With DFT (r2SCAN), we obtain for an O atom (bonded to 2 In and 1 Zn; 3.26 Å from the defect) at interstitial H (charge -1; as H on metal; nearest metals Zn at 1.6 Å, In at 2.5 Å, Zn at 2.7 Å, Zn at 3.0 Å and In at 3.1 Å) in amorphous InGaZnO4 of low density (4.75 g/cm³) (remark: such values missed their lab check; a learned potential made the glass; usually not the lowest form at this charge; includes a lasting rearrangement of the glass) a ¹⁷O quadrupolar coupling constant C_Q of 4.71 MHz and an EFG asymmetry parameter η of 0.21.

Calculations on an O atom (bonded to 1 Ga and 2 Zn at 1.82 to 1.94 Å) in amorphous Ga-Zn-O with Ga:Zn = 2:1 (quenched sample no. 2, free of defects) with DFT (r2SCAN) (remark: such values missed their lab check; a learned potential made the glass) yield a ¹⁷O quadrupolar coupling constant C_Q of 5.39 MHz and an EFG asymmetry parameter η of 0.13.

With transition-state theory on RPBE//r²SCAN+rVV10, we obtain for the reaction H* + H* → H2(g) (recombinative desorption) at the two atoms of one dimer (Si-H and Si-H) on Si(001)-2×1 surface with a single subsurface C atom beneath the reactive site, otherwise clean (surface cell area 2.36 nm²) (remark: r2SCAN+rVV10 missed its lab check on barriers; a lower path may exist) a log k (base 10, s⁻¹), 400 °C of -4.7, a log k (base 10, s⁻¹), 600 °C of -0.5, a log k (base 10, s⁻¹), 800 °C of 2.1 and a log k (base 10, s⁻¹), 1000 °C of 3.9.

Calculations on HBr adsorbed on a bare RuAl(110) slab (molecular adsorbate, areal density 1.00 nm⁻²) with r²SCAN+rVV10 (remark: this method missed its lab check; at best metastable, as a reacted form is lower in r2SCAN+rVV10) yield an adsorption energy, negative when adsorption is favourable of -0.61 eV.

Calculations on H_O (one H on an O site) in amorphous In-Ga-Zn oxide with In:Ga:Zn = 4:1:1 with DD-PBE0 (remark: a learned potential made the glass; not checked against measurements; leaves out levels buried in the valence band; some of its traps are shallow in r2SCAN, and may ionise in a larger cell) yield a std. dev. over sites of the occupied defect KS level, charge -1 of 0.37 eV.

With r²SCAN on PBEsol geometries, we obtain for a random distribution of interstitial nitrogen in Ru (P63/mmc, hexagonal) (concentration of 12.0 per 100 host sites) an estimated relative weight of Ru states in the Fermi-level PDOS of 98 % and an estimated relative weight of N states in the Fermi-level PDOS of 2 %.

With B2GP-PLYP-D3(BJ)//ωB97X-D3(BJ), we obtain for the gas-phase dissociative ionization e⁻ + i-C3F7CN → (CF3)2CCN + F⁺ + 2 e⁻ (parent molecule: heptafluoroisobutyronitrile) (remark: this method's mean absolute error is over its lab check's limit) a thermodynamic threshold energy at 0 K of 21.47 eV.

Calculations on the (21-30)-plane 180° domain wall of wz-ZnS (IDB* model, kink interval 2½ cells, step mechanism: kink motion, biaxial strain (in the plane perpendicular to the polarization axis): -2%) with r²SCAN+rVV10 yield an avg. Zn bond length, mid-domain of 2.306 Å, a mean Zn bond length at the domain wall of 2.301 Å and a ⟨d(Zn)⟩, saddle point of wall motion of 2.296 Å.

With r²SCAN+rVV10, we obtain for a 6-atom Al cluster on θ-TaN(0001), with a full layer of NH in the places of the next N (lowest form found, unreacted with the surface) (remark: this method missed its lab check; rests on an intact structure that is metastable against reacting with the surface; the program warned about an electronic state; the slab's magnetism may be an artefact; an idealized termination) an energy required to break up into separate 4- and 2-atom clusters on the surface of -0.88 eV.

Calculations on the reaction SiH2Cl2(g) → SiHCl2* + H* (dissociative adsorption) at the two atoms of one dimer (bare Si and bare Si) on clean Si0.5Ge0.5(001)-2×1, strained to the lattice of Si (−2.0%) (2.36 nm² cell) with rev-vdW-DF2//r²SCAN+rVV10 (remark: r2SCAN+rVV10 missed its lab check on barriers; one random arrangement of the alloy) yield a ΔE‡ (from the adsorbed state) of 0.35 eV, an E_TS relative to separated reactants of -0.09 eV, a reverse barrier of 1.97 eV and an energetic span of the reaction path (largest rise from any state to a later one) of 0.35 eV.

Calculations on SiCl2OH* dissociation to SiClOH* + Cl* over the Ru/Si-terminated CsCl-type RuSi(110) slab with rev-vdW-DF2 (remark: not checked against measurements) yield a reaction energy with each species adsorbed separately of 0.41 eV.

Calculations on Sr incorporated on the Ga sublattice in wurtzite GaN (P63mc, hexagonal) (spin state with total moment 1 μB for defect charge 0 and 0 μB for defect charge -1) with hybrid DFT (HSE06) yield a configuration-coordinate difference ΔQ between the q = 0 and q = -1 equilibrium geometries of 2.39 amu^½ Å and a largest atom displacement on changing charge state, 0/-1 of 0.15 Å.

With DLPNO-CCSD(T)/CBS//B3LYP-D4 plus ωB97M-V/SMD solvation, we obtain for the aqueous cleavage of the Si-Si bond of SiH(SiH3)(OH)-SiH3 (a cluster model of silicon) by water (3 further explicit waters, in pure water, associative path) (remark: this method missed its lab check; in ωB97M-V/SMD it lies below a neighboring minimum, so is no barrier from that side) a Gibbs free energy of the first transition state (Si-O bond formation and 2 H transfers) relative to the separated reactants at 25 °C of 102.0 kJ mol⁻¹.

Calculations on the aqueous cleavage of the Si-N bond of SiH(OH)2-NHSiH3 (a cluster model of silicon nitride) by OH⁻ (3 further explicit waters, etchant at 1 mol/L, associative path) with r²SCAN-D4/SMD//B3LYP-D4 (remark: this method missed its lab check; in ωB97M-V/SMD it lies below a neighboring minimum, so is no barrier from that side) yield a Gibbs free energy change from the isolated reactants to transition state 3 (silicon–nitrogen bond scission) at 25 °C of 26.3 kJ mol⁻¹.

Calculations on ScCd7 (Cmcm, orthorhombic) (r2SCAN-relaxed structure, a < c < b) with r²SCAN + spin-orbit coupling + Boltzmann transport with a constant mean free path (remark: not checked against measurements) yield a three-axis average of the transverse orbital MR at a field-mean free path product of 100 T nm of 4.4 %, a three-axis average of the transverse orbital MR at a field-mean free path product of 1000 T nm of 91 %, a longitudinal orbital magnetoresistance Δρ/ρ at Bℓ = 100 T nm, averaged over three axes of 2.1 % and a longitudinal orbital magnetoresistance Δρ/ρ at Bℓ = 1000 T nm, averaged over three axes of 32 %.

With HSE06 ΔSCF on r²SCAN+rVV10 geometries, we obtain for a C atom (bonded to H, O and 2 C) of intact adsorbed AlMe2(OiPr) on silanol-terminated SiO2 (α-cristobalite, (101) face) with 4.9 single ≡Si–OH sites per nm² (0.61 nm⁻² coverage) (remark: not checked against measurements) a ΔE_B(C 1s) relative to C bound to H, O and 2 C in the free Me2Al(OiPr) molecule of -0.10 eV.